We ran r2SCAN+rVV10 on a 3-atom Nb cluster on hydroxylated α-Al2O3(0001), with 15.3 bridging OH per nm² (remark: this method missed its lab check; reactions weren't searched for, so a lower one may exist) and found that its ΔE (surface-bond-breaking vs lowest-energy intact configuration) is -2.21 eV.

We ran r2SCAN+rVV10 on the Nb_5 cluster supported on bare rutile TiO₂(110) (remark: depends on the slab's thickness; this method missed its lab check; reactions weren't searched for, so a lower one may exist) and found that its ΔE (surface-bond-breaking vs lowest-energy intact configuration) is -1.01 eV.

When a 5-atom Ni cluster on θ-TaN(0001) with a full layer of NH in the sites of the next N is calculated with PBEsol (remark: an idealized termination; the same calculation in r2SCAN+rVV10 missed its lab check; reactions weren't searched for, so a lower one may exist), the ΔE (surface-bond-breaking vs lowest-energy intact configuration) is -2.00 eV.

When Re4 cluster on freestanding monolayer MoS₂ with one in 16 top S atoms missing is calculated with r2SCAN+rVV10 (remark: this method missed its lab check; reactions weren't searched for, so a lower one may exist), the ΔE (surface-bond-breaking vs lowest-energy intact configuration) is -0.93 eV.

When a 2-atom W cluster on bare C54-TiSi2(001) is calculated with r2SCAN+rVV10 (remark: the thin slab distorts; the surface is metastable, as it has a lower form; this method missed its lab check; reactions weren't searched for, so a lower one may exist), the ΔE (surface-bond-breaking vs lowest-energy intact configuration) is -4.48 eV.

When Al 2-atom cluster supported on TiN(111) with a complete F layer occupying the next layer of N sites is calculated with r2SCAN+rVV10 (remark: an idealized termination; this method missed its lab check; reactions weren't searched for, so a lower one may exist), the ΔE (surface-bond-breaking vs lowest-energy intact configuration) is -2.19 eV.

We ran r2SCAN+rVV10 on Pd_3 supported on non-terminated Si(100) with a p(2×2) buckled-dimer structure (remark: this method missed its lab check; reactions weren't searched for, so a lower one may exist) and found that its ΔE (surface-bond-breaking vs lowest-energy intact configuration) is -0.70 eV.

When Co_3 cluster on α-cristobalite SiO₂(101) with 4.9 single silanols per nm² is calculated with r2SCAN+rVV10 (remark: this method missed its lab check; reactions weren't searched for, so a lower one may exist), the ΔE (surface-bond-breaking vs lowest-energy intact configuration) is -1.98 eV.